Q: What does HSE06 (partly with r2SCAN force constants) + T-matrix and Boltzmann transport give for the Sc$_\text{Al}$ defect in sapphire (Al$_{2}$O$_{3}$) (direction-averaged value for charge-neutral defects) (remark: the same calculation in r2SCAN missed its lab check)?
A: The lattice thermal conductivity (LTC) with 1 × 10^17 defects/cm^3 at T = 300 K is 37.3 W m⁻¹ K⁻¹, the 300 K lattice thermal conductivity at a defect density of 1E18 cm-3 is 37.3 W m⁻¹ K⁻¹, the phonon contribution to the thermal conductivity at 300 K with 1 × 10¹⁹ defects per cm³ is 36.8 W m⁻¹ K⁻¹, the κ$_{ph}$ (T = 300 K, N$_{def}$ = 1 × 10²⁰ cm⁻³) is 33.1 W m⁻¹ K⁻¹ and the phononic thermal conductivity at 300 K with 1 × 10²¹ defects per cubic centimetre is 22.3 W m⁻¹ K⁻¹.

Task: estimate the PBE0-D3(BJ)//ωB97X-D3(BJ) result for the gas-phase dissociative electron attachment e⁻ + Ir(MeCp)(chd) → Ir(MeCp)⁻ + chd (chd: 1,3-cyclohexadiene) (remark: not checked against measurements).
Answer: thermochemical threshold at 0 K 3.87 eV

Task: estimate the B2GP-PLYP-D3(BJ)//ωB97X-D3(BJ) result for gaseous IrCp(C2H4)(CO) (name: carbonyl(cyclopentadienyl)(ethylene)iridium) (remark: not checked against measurements; the ion is at best metastable).
Answer: vertical detachment energy (VDE) of the anion 0.62 eV

Task: estimate the ωB97M(2)//PBE0-D3(BJ) result for the gas-phase reaction GaEt3(PMe3) → GaEt3 + PMe3 (remark: this method missed its lab check).
Answer: DH_298 (bond dissociation enthalpy) 79.5 kJ/mol

Q: What does HISS give for oxygen vacancy (V_O) close to the interface between amorphous SiO$_{2}$ and amorphous InGaZnO$_{4}$ (model 2) (1.2 Å into the amorphous InGaZnO4 from interface 1, total charge +1, reaction: H in the O vacancy → the vacancy + H on a nearby anion) (remark: one path at one site in one model; the products have a lower arrangement; not checked against measurements)?
A: The reverse barrier is 0.77 eV and the total-energy change from initial to final state is 0.73 eV.

Task: estimate the r2SCAN-D4/SMD//B3LYP-D4 result for the aqueous cleavage of the Al-F bond of AlF2(H2O)3-F by F⁻ (1 M etchant, 3 more waters treated explicitly, bond from the metal to the incoming group forms first) (remark: this method missed its lab check).
Answer: reactant-complex free energy at 25 °C, referenced to the free reactants -19.2 kJ/mol, Gibbs energy of activation Δ‡G for TS1 measured from the isolated reactants (formation of the Al-F bond, 25 °C) 9.3 kJ/mol, G$_{rel}$ of the intermediate after coordination of a new non-water ligand to the metal and before bond cleavage (25 °C, reference: separated reactants) -33.2 kJ/mol, Gibbs energy of the Al–F cleavage transition state (TS2) at 25 °C measured from the reactants at infinite separation 8.5 kJ/mol and free energy of the product complex with respect to the isolated reactants at 25 °C -17.7 kJ/mol

Task: estimate the rev-vdW-DF2 result for Ru(CH3NC(CH3)NCH2)(Me-amd)(CO)2 adsorbed on Ru(10-15) (Me-amd: N,N'-dimethylacetamidinate) (remark: this method missed its lab check; some starts fell apart, so it may be short-lived).
Answer: formation energy referenced to solid Ru and gas-phase CH$_{4}$, NH$_{3}$, H$_{2}$O and H$_{2}$ 7.83 eV

Q: What does r2SCAN+rVV10 give for single Ca atom on freestanding pristine monolayer GaSe (at its final position after adsorption) (remark: this method missed its lab check)?
A: The atom–sheet distance, measured from the sheet's mid-plane is 3.88 Å.